r2SCAN+rVV10 gives the (001) Ru2ThSi2 surface [I4/mmm] (another cut) a surface energy of 2.1 J/m². HSE predicts that TiLi2F6 [I4/mmm] has a calculated band gap of 1.2 eV. r²SCAN predicts that interstitial He in TiNbNiSi2 [Cm] has a binding energy of one added He atom of -1.89 eV, a volume that one added He atom takes up of 3.5 Å³ and a change of the cell's net moment with one He atom added of 0.00 μB. r²SCAN predicts that ScRh4Tl4 [R-3m] has a volume of 19 Å³ per atom. r²SCAN gives Pd2MgLa [Fm-3m] a net magnetic moment of 0.0 μB per atom. r2SCAN+rVV10 gives the (001) NiLaSi surface [P4/nmm] (no spin) a surface energy of 0.6 J/m². VASP (PBEsol with hybrid band edges) predicts that phosphorus-doped ZnTe with a dopant concentration of 10^16.8 cm⁻³, annealed at 400 °C after growth at 1000 °C, an anion share of 0.5 and a hydrogen partial pressure of 10^0 bar has a log10 of the holes per cm³ of 17.43, a log10 of the compensating charge per cm³ of 14.36 and a supersaturation of -0.973 eV. r2SCAN+rVV10 gives InOCl [P4/nmm] a net magnetic moment of 0.0 μB per atom.